pristine RuAl(110), Si atom (bonded to 3 H and N) of intact adsorbed SiH3(NiPr2), coverage 1.00 per nm²; r2SCAN ΔSCF on r2SCAN+rVV10 geometries (remark: not checked against measurements; at best metastable, as a reacted form is lower); initial-state part of the Si 2p3/2 shift (relative to Si bonded to 3 H and N in gaseous SiH3(NiPr2), after adding the adsorbate-free surface's work function): 1.03 eV
H/Ru(0001) (1 ML, fcc hollow), Si atom (in C9H24NO3Si, which has no bond to the surface; bonded to 3 O and C) of reacted (3-aminopropyl)triethoxysilane (turned into C9H24NO3Si (with H from the slab, with no bond to the surface)), coverage 0.63 per nm²; r2SCAN ΔSCF on r2SCAN+rVV10 geometries (remark: not checked against measurements; other products may be lower); initial-state part of the Si 2p3/2 shift (relative to Si bonded to 3 O and C in gaseous APTES, after adding the adsorbate-free surface's work function): 1.91 eV